Calculated properties

[DFT (r2SCAN)] LiLuF4 (space group I41/a): elastic constant (C16) = 13.0 GPa
[DFT (r2SCAN)] VSi2 (space group Fddd, orthorhombic): elastic constant (C11) = 444 GPa, elastic constant (C12) = 39.2 GPa, elastic constant (C13) = 112 GPa, elastic constant (C22) = 309 GPa, elastic constant (C23) = 108 GPa, elastic constant (C33) = 427 GPa
[DFT (r2SCAN)] Zn2Pd3O8 (space group C2/m, monoclinic): elastic constant (C46) = -18.8 GPa
[r2SCAN+rVV10] C7H5AlCl2O2 (space group P-1, triclinic): elastic constant (C11) = 17.3 GPa, elastic constant (C12) = 9.7 GPa, elastic constant (C13) = 5.2 GPa, elastic constant (C22) = 19.7 GPa, elastic constant (C23) = 6.4 GPa, elastic constant (C33) = 21.3 GPa